Simulation summary

| compound | symmetry | system | method | remark | result |
|---|---|---|---|---|---|
| Ag2 Be1 Ge1 Se4 | I$\bar{4}$, #82 | substitutional bromine on the selenium site, site fraction 1/16 | r²SCAN+D3(BJ)-ATM | doubtful: it includes the strain energy of another functional's geometry | substitution energy E$_{sub}$ 0.34 eV |
| cubic LaAlO$_{3}$ | Pm$\bar{3}$m, #221 | - | DFT-PBEsol | doubtful | hole effective mass m$_{h}$* harmonically averaged over directions 0.891 m0 |
| Sc4Ir2Si | R-3m | - | vdW-DF-cx | - | electronic DOS in a window of about ±0.2 eV centered on the Fermi energy 0.485 states/eV per atom |
| (101) Bi2 Nb4 Si1 surface | I4/mcm, #140 | film thickness 11.1 Å | r²SCAN+SOC | - | work function 3.94 eV |
| Bi1 In1 Ni1 | F$\bar{4}$3m, #216 | - | DFT (LDA) | - | lowest optical phonon frequency at Γ (imaginary shown as negative) 126.4 cm⁻¹ |
| WO3 | P-421m | neutral Li interstitial, 32-atom cell | DFT-r2SCAN | - | largest host-atom relaxation distance 0.190 Å |
| (11$\bar{2}$0) Ba1 Ge1 In1 surface | P3m1, #156 | film thickness 6.8 Å | DFT-r2SCAN | - | electronic DOS in a window of about ±0.2 eV centered on the Fermi energy 0.435 states/eV per atom |
| Au4 Ga8 Mn1 Re3 | Fmm2, #42 | - | DFT-PBEsol | - | electronic DOS in a window of about ±0.4 eV centered on the Fermi energy 0.517 states/eV per atom; electron spin polarization in an energy window around E$_{F}$ -12.95 %; largest on-site spin moment 3.094 Bohr magnetons; MnAuGa$_{2}$–ReAuGa$_{2}$ mixing energy (Pmma endmembers as reference) -4.342 meV/atom |
| (110) C1 Nb1 Ta3 surface | C2/m, #12 | film thickness 9.4 Å | DFT-HSE06 | - | computed band gap 0.00 eV |
| La2Rh3PtP4 | C222 | neutral La vacancy, 30-atom cell | DFT-r2SCAN | - | electronic DOS in a window of about ±0.4 eV centered on the Fermi energy 0.509 states/eV per atom |
| MgAu6Zn5 | Immm | (001) surface, 19.7 Å film | BEEF-vdW | - | work function 4.99 eV |
| (010) Al1 As1 In1 P1 surface | Cm, #8 | film thickness 8.2 Å | sX-LDA | - | electron affinity (EA) 4.13 eV |
| (111) Cr1 V1 surface | Fd$\bar{3}$m, #227 | film thickness 13.3 Å | SevenNet-0 (machine-learned potential) | - | surface formation energy 3.13 J m-2 |
| Al1 Co1 Ni1 Pt1 | R3m, #160 | - | MACE-MPA-0 (machine-learned potential) | - | volume per atom 13.2 Å3/atom |
| (001) Be1 Cs1 F3 surface | P2$_{1}$2$_{1}$2$_{1}$, #19 | film thickness 6.5 Å | HISS | - | electron affinity (EA) 0.48 eV |
| MoO$_{3}$-II | - | substitutional palladium on the molybdenum site, site fraction 1/8 | DFT-r2SCAN | doubtful: it includes the strain energy of another functional's geometry | substitution energy E$_{sub}$ 10.11 eV |